First-principles data

Crystal; Symmetry; Case; Method; Remark; Result; lab value
PtTiSe₄; #164; Ta dopant on a Ti site, 1 in every 4 substituted; r²SCAN+rVV10; doubtful: it includes the strain energy of another functional's geometry; ΔE_sub 1.16 eV; -
WMoGeSi3; P4mm; Al substituting for Ge, 1 in 4; DFT-PBE; -; "length of lattice vector a 3.246 angstrom; unit-cell edge length c 8.008 angstrom; average of the 10 shortest interatomic distances from the doping site 2.680 angstrom; volume change per atom -0.117 %"; -
Sn₂ZnNiMg₂; #160; -; PET-OMat-S (machine-learned potential); -; volume 20.6 Å³ per atom; -
SnTaSe₄; #10; ultrathin sheet, number of layers: 2; PBE+D3(BJ); -; electronic DOS in a window of about ±0.2 eV centered on the Fermi energy 0.402 states/eV per atom; -
Sn₂HfN₄; #11; -; DFT-r2SCAN; -; mean bond length at the Hf site for 4-fold coordination 2.058 angstrom; -
MoW₃S₆Se₂; #8; ultrathin sheet, number of layers: 2; PBE+D3(BJ); doubtful; average electron effective mass 0.71 m₀; -
galena (lead(II) sulfide); -; (110) face, 6.3 Å thick; DFT-PBE; doubtful: it includes the strain energy of another functional's geometry; γ_surf 0.63 J/m^2; -
RuHfSr₂O₆; #12; -; DFT-r2SCAN; -; "electronic DOS in a window of about ±0.4 eV centered on the Fermi energy 0.256 states/eV per atom; degree of spin polarisation around E_F -99.61 %; largest atomic spin magnetic moment 1.451 Bohr magnetons"; -
SbGa₂AlP₄; #5; -; DFT-r2SCAN; -; calculated bandgap energy 0.00 eV; -
niobium disulphide (NbS₂); -; ultrathin sheet; DFT-PBEsol; -; average in-plane Young's modulus of the sheet 92.04 N/m; -
Mo₄NbTaP₆; #8; -; r²SCAN+rVV10; -; electronic DOS in a window of about ±0.4 eV centered on the Fermi energy 0.426 states/eV per atom; -
GaInCu₂Se₄; #82; Hg dopant on a Ga site, 1 in every 4 substituted; RPBE; -; calculated ε(lowest unoccupied) − ε(highest occupied) 0.000 eV; -
Sn2GeSeTe2; P3m1; -; DFT-PBEsol; -; "length of lattice vector a 4.261 angstrom; unit-cell edge length c 10.66 angstrom"; -
GeSe2; P-3m1; sheet, 4 layers; RPBE+D3; -; electronic DOS in a window of about ±0.2 eV centered on the Fermi energy 0.222 states/eV per atom; -
GaAlAsBi; #160; (112̄0) face, 8.6 Å thick; DFT (LDA); -; calculated minimum direct energy gap 0.557 eV; -
rock-salt InN; Fm-3m; neutral H interstitial, 32-atom cell; DFT-r2SCAN; -; "calculated largest eigenvalue gap in the neighborhood of the Fermi level 0.317 eV; calculated ε(lowest unoccupied) − ε(highest occupied) 0.000 eV"; undoped InN (P63mc): band gap = 0.7 eV (300 K, direct)
hexagonal hafnium diboride; -; -; DFT-r2SCAN; -; electronic DOS in a window of about ±0.4 eV centered on the Fermi energy 0.088 states/eV per atom; -
Ti₂HfN₃; #139; Zr dopant on a Ti site, 10% Zr doping; DFT-PBEsol; -; electronic DOS in a window of about ±0.4 eV centered on the Fermi energy 0.370 states/eV per atom; -
AlBNSb; #160; Zn dopant on an Al site, 1 in every 7 substituted; DFT-PBEsol; -; electronic DOS in a window of about ±0.4 eV centered on the Fermi energy 0.130 states/eV per atom; -
GaInPSb; #156; (112̄0) face, 8.4 Å thick; DFT-PBEsol; -; "mean NN distance 2.487 angstrom; height difference between the highest and lowest nuclei in the film 7.610 angstrom; minimum nearest-neighbour distance 2.345 angstrom"; -
HfSnSi₂O₈; #44; -; DFT-PBE; doubtful: the cell and its end members may not have kept one structure; SnSi₃O₈–SnHf₃O₈ mixing energy (Immm endmembers as reference) 64.11 meV atom⁻¹; -
Al₆NiCoRu₄; #65; neutral antisite Co on the Al sublattice (14-fold site), periodic cell with 36 atoms; DFT-PBEsol; -; "electronic DOS in a window of about ±0.4 eV centered on the Fermi energy 0.616 states/eV per atom; degree of spin polarisation around E_F -15.81 %; cell spin magnetic moment 2.868 Bohr magnetons; largest atomic spin magnetic moment 1.439 Bohr magnetons"; -
Bi₃SbAs₂Se₃Te₆; -; ultrathin sheet; revTPSS; doubtful: it includes the strain energy of another functional's geometry; ΔE_mix vs. isostructural 2D BiSbSeTe₂ and 2D BiAsSeTe₂ 7.833 meV atom⁻¹; -
hcp Ir; P63/mmc; -; DFT-r2SCAN; doubtful; mean carrier speed at the Fermi energy 5.389 10⁵ m/s; -